Computed values

PET-OMat-S (machine-learned potential) gives Y4GePTe2 [P2/m, monoclinic] a ΔH_f of -1.42 eV/atom.
r²SCAN+D3(BJ)-ATM predicts that FrOsF6 [R-3m] (-1% biaxial strain in the (10-10) plane) has a volume per atom of 19.0 Å³ per atom.